First-principles data

| crystal | system | theory | remark | result |
|---|---|---|---|---|
| clean m-HfO$_2$($\bar{1}$11) surface with an adsorbed Co_4 cluster | lowest flat-lying form | r²SCAN+rVV10 | - | shortest Co-Co distance in the cluster 2.27 Å; nearest-neighbor distance to a surface O atom 1.96 Å; Bader charge transfer from the cluster to the support (positive when the cluster loses electrons) 0.50 e; m$_s$ of the cluster (Hirshfeld, net) 8.1 μ_B; binding energy of the cluster to the surface, relative to the free cluster in the same frozen geometry (positive if bound) 5.26 eV |
| Co_3 cluster on the clean MgO(100) surface | lowest heaped or upright form | r²SCAN+rVV10 | - | shortest Co-Co distance in the cluster 2.19 Å; nearest-neighbor distance to a surface O atom 1.88 Å; Bader charge transfer from the cluster to the support (positive when the cluster loses electrons) -0.24 e; m$_s$ of the cluster (Hirshfeld, net) 5.2 μ_B; binding energy of the cluster to the surface, relative to the free cluster in the same frozen geometry (positive if bound) 2.71 eV |
| Co_2 cluster on the clean TiN(100) surface | lowest flat-lying form | r²SCAN+rVV10 | - | shortest Co-Co distance in the cluster 2.22 Å; nearest-neighbor distance to a surface N atom 1.82 Å; Bader charge transfer from the cluster to the support (positive when the cluster loses electrons) -0.15 e; m$_s$ of the cluster (Hirshfeld, net) 3.6 μ_B; binding energy of the cluster to the surface, relative to the free cluster in the same frozen geometry (positive if bound) 3.77 eV |
| Co 3-atom cluster on α-cristobalite SiO$_2$(101) with 4.9 F per square nanometre | lowest heaped or upright form | r²SCAN+rVV10 | - | shortest Co-Co distance in the cluster 2.16 Å; nearest-neighbor distance to a surface F atom 1.99 Å; Bader charge transfer from the cluster to the support (positive when the cluster loses electrons) 0.84 e; m$_s$ of the cluster (Hirshfeld, net) 6.8 μ_B; binding energy of the cluster to the surface, relative to the free cluster in the same frozen geometry (positive if bound) 1.12 eV |
| 5-atom cobalt nucleus on clean θ-TaN(0001) (Ta-terminated) | lowest flat-lying form | GGA-PBEsol | - | shortest Co-Co distance in the cluster 2.48 Å; nearest-neighbor distance to a surface Ta atom 2.39 Å; Bader charge transfer from the cluster to the support (positive when the cluster loses electrons) -2.22 e; m$_s$ of the cluster (Hirshfeld, net) 5.2 μ_B; binding energy of the cluster to the surface, relative to the free cluster in the same frozen geometry (positive if bound) 17.20 eV |
| Co_6 cluster on the clean ZrN(100) surface | lowest heaped or upright form | r²SCAN+rVV10 | - | shortest Co-Co distance in the cluster 2.24 Å; nearest-neighbor distance to a surface N atom 1.91 Å; Bader charge transfer from the cluster to the support (positive when the cluster loses electrons) -1.02 e; m$_s$ of the cluster (Hirshfeld, net) 10.8 μ_B; binding energy of the cluster to the surface, relative to the free cluster in the same frozen geometry (positive if bound) 10.09 eV |
| 4-atom Co nucleus on an Ir(111) substrate | lowest flat-lying form | r²SCAN+rVV10 | - | shortest Co-Co distance in the cluster 2.49 Å; nearest-neighbor distance to a surface Ir atom 2.45 Å; Bader charge transfer from the cluster to the support (positive when the cluster loses electrons) 1.25 e; m$_s$ of the cluster (Hirshfeld, net) 8.6 μ_B; binding energy of the cluster to the surface, relative to the free cluster in the same frozen geometry (positive if bound) 10.58 eV |
| Co3/Co(0001) | lowest flat-lying form | RPBE | - | shortest Co-Co distance in the cluster 2.41 Å; nearest-neighbor distance to a surface Co atom 2.34 Å; Bader charge transfer from the cluster to the support (positive when the cluster loses electrons) 0.13 e; m$_s$ of the cluster (Hirshfeld, net) 6.3 μ_B; binding energy of the cluster to the surface, relative to the free cluster in the same frozen geometry (positive if bound) 6.95 eV |
| 5-atom Co cluster on bare W-terminated WC(0001) | lowest heaped or upright form | r²SCAN+rVV10 | - | shortest Co-Co distance in the cluster 2.31 Å; nearest-neighbor distance to a surface W atom 2.40 Å; Bader charge transfer from the cluster to the support (positive when the cluster loses electrons) -0.75 e; m$_s$ of the cluster (Hirshfeld, net) 9.7 μ_B; binding energy of the cluster to the surface, relative to the free cluster in the same frozen geometry (positive if bound) 11.96 eV |
| a 5-atom Co cluster on Mo(110) | lowest flat-lying form | r²SCAN+rVV10 | its magnetic state differs between methods | shortest Co-Co distance in the cluster 2.42 Å; nearest-neighbor distance to a surface Mo atom 2.37 Å; Bader charge transfer from the cluster to the support (positive when the cluster loses electrons) -0.94 e; m$_s$ of the cluster (Hirshfeld, net) 9.6 μ_B; binding energy of the cluster to the surface, relative to the free cluster in the same frozen geometry (positive if bound) 13.98 eV |
| 4-atom Co nucleus on a Ta(110) substrate | lowest flat-lying form | r²SCAN+rVV10 | - | shortest Co-Co distance in the cluster 2.52 Å; nearest-neighbor distance to a surface Ta atom 2.41 Å; Bader charge transfer from the cluster to the support (positive when the cluster loses electrons) -1.76 e; m$_s$ of the cluster (Hirshfeld, net) 6.7 μ_B; binding energy of the cluster to the surface, relative to the free cluster in the same frozen geometry (positive if bound) 12.59 eV |
| 5-atom Co nucleus on a Cu(100) substrate | lowest heaped or upright form | r²SCAN+rVV10 | - | shortest Co-Co distance in the cluster 2.34 Å; nearest-neighbor distance to a surface Cu atom 2.41 Å; Bader charge transfer from the cluster to the support (positive when the cluster loses electrons) 0.41 e; m$_s$ of the cluster (Hirshfeld, net) 10.0 μ_B; binding energy of the cluster to the surface, relative to the free cluster in the same frozen geometry (positive if bound) 8.81 eV |